DFT results

Calculations on YZr2Pt2AuSb4 (Cc) with HSEsol yield a computed band gap of 0.89 eV. Calculations on Sr3N (R-3c) with r2SCAN yield a formation energy of -0.49 eV/atom. Calculations on the (10-14) surface of hexagonal BaTiO3 (P63/mmc) with r2SCAN yield an ionization potential of 5.44 eV. With r2SCAN+U, we obtain for Nd3Ni2TaO9 (P21/c) a formation energy of -3.02 eV/atom. With r2SCAN+rVV10, we obtain for NaPtSeS (C2/m, No. 12) a bulk modulus of 45 GPa. With r2SCAN, we obtain for MgNb2Ni3Sb4 (I-42d, No. 122) a volume of 18.0 Å³/atom. Calculations on Zn3Ru8Te19 (Pmn21) with r2SCAN yield a shear modulus of 60 GPa and a Young's modulus of 148 GPa. Calculations on TaIr (Cmcm, No. 63) with r2SCAN yield a magnetic moment of 0.00 μB/atom. Calculations on HoAuS2 (R-3m) with HSE06 (remark: 4f levels left out) yield a computed least direct gap of 3.47 eV. With PBEsol, we obtain for V2Be3Zn (P6_3/mmc, No. 194) a formation energy of -0.15 eV/atom. Calculations on calcium metaniobate (Pbcn, No. 60) with r2SCAN yield a density of 4.72 g/cm³, an energy above competing phases of -34 meV/atom and a cohesive energy of 6.68 eV/atom. Experiment gives it a density of 4.79 g/cm³ (fersmite, natural mineral, about 6 wt% rare-earth oxides and 2 wt% TiO2). Calculations on Sc3Os3Ge2B (P-6, No. 174) with r2SCAN yield a formation energy of -0.58 eV/atom. Calculations on the (111) NaFe2Rh3O8 surface (P4_332, No. 212) with r2SCAN+U (remark: may be polar) yield a surface energy of 1.55 J/m2. Calculations on Zr4Ni4GaGe2As (R3m, No. 160) with r2SCAN yield a density of 7.32 g/cm³, an energy above competing phases of 41 meV/atom and a cohesive energy of 5.39 eV/atom. Calculations on Ba3Zr2O7 (I4/mmm, No. 139) with MPB, on r2SCAN with the gap of HSE06 yield a least pitch of two waveguides at 532 nm of 925 nm. Calculations on LiCuO (I41/acd) with r2SCAN yield a magnetic moment of 0.00 μB/atom. With vdW-DF3-opt2, we obtain for CsCaInS3 (Cmcm, No. 63) a formation energy of -1.41 eV/atom. With r2SCAN, we obtain for tungsten(VI) oxide (P2_1, No. 4) an electronic permittivity of 5.24, a lowest optical vibration at Γ of 37 cm⁻¹, a highest vibration at Γ, with the longitudinal shift of 1076 cm⁻¹ and a mean frequency of the polar vibrations of 128 cm⁻¹. Experiment gives WO3 (P21/c) an electronic permittivity of 5 (300 K). Calculations on the (001) ZnAl2GeSb4 surface (I-42m, No. 121) with r2SCAN (remark: may be polar) yield a surface energy of 0.67 J/m2. Calculations on sodium metavanadate (R3c, No. 161) with r2SCAN+rVV10 yield a bulk modulus of 106 GPa. Calculations on alpha-platinum dioxide (P-3m1, No. 164) with rev-vdW-DF2 yield a density of 10.67 g/cm³ and an energy above competing phases of 48 meV/atom. Measurements on it find a density of 10.2 g/cm³. Calculations on W5B4C3 (P-6m2, No. 187) with LDA yield a reflectance at 58.4 nm by TDDFT of 40.7 %, a reflectance at 30.4 nm by TDDFT of 0.58 %, a depth of absorption at 58.4 nm by TDDFT of 5.5 nm and a depth of absorption at 30.4 nm by TDDFT of 19.0 nm. Calculations on Mg4VO5 (I4/mmm, No. 139) (temperature: 300) with r2SCAN+U (remark: without scattering by spins) yield a lattice thermal conductivity in its best direction at 300 K by the Boltzmann equation in r2SCAN+U of 35.91 W/(m K), a mean lattice thermal conductivity with one isotope of each element at 300 K by the Boltzmann equation in r2SCAN+U of 33.50 W/(m K), a lattice thermal conductivity along a at 300 K by the Boltzmann equation in r2SCAN+U of 35.91 W/(m K), a lattice thermal conductivity along b at 300 K by the Boltzmann equation in r2SCAN+U of 35.91 W/(m K) and a lattice thermal conductivity along c at 300 K by the Boltzmann equation in r2SCAN+U of 23.38 W/(m K). With r2SCAN+rVV10, we obtain for Ba3P (P63/mcm) (remark: the magnetic order is undecided) a largest atomic moment of 0.05 μB, a magnetisation of 0.04 T and a size of the spin polarisation at Fermi level of 10 %. Calculations on MnS (P63/mmc) with r2SCAN+U yield a formation energy of -1.08 eV/atom. Experimentally, MnS (amorphous) has a formation enthalpy of -213.8 kJ/mol (298 K, pink form). With HSE06, we obtain for CdInPS (R3m) a computed least direct gap of 1.53 eV. Calculations on wurtzite indium antimonide (P6_3mc, No. 186) with HSE06 with spin-orbit coupling yield an excess of the least direct gap over the band gap by HSE06 with spin-orbit coupling of 0.00 eV and a narrowing of HSE06's band gap by spin-orbit coupling of 0.26 eV. With HSE06, on the structure from r2SCAN+U, we obtain for Ba2NiWO6 (Fm-3m) an electronic permittivity of 4.52. Calculations on BaSr2Hf6N9 (P-3m1, No. 164) with r2SCAN yield a computed band gap of 0.00 eV. Calculations on Rh3InBi2 (P-6, No. 174) with rev-vdW-DF2 yield a volume of 20.9 Å³/atom. With r2SCAN+rVV10, for the best-conducting or the mean polarisation, we obtain for CaZrTiN3 (P3m1) a photon energy at which transitions between bands give an ε2 of 1 for the best-conducting or the mean polarisation of 0.58 eV. Calculations on Mg2BeP2 (P3m1) with r2SCAN with independent particles and G0W0's gap, at long wavelengths yield a long-wave birefringence by independent particles of 0.195 and a long-wave refractive index by independent particles of 2.77.